Computed values

K₃TaO₄ (P2/c)
functional: r2SCAN+rVV10
compression modulus: 63 GPa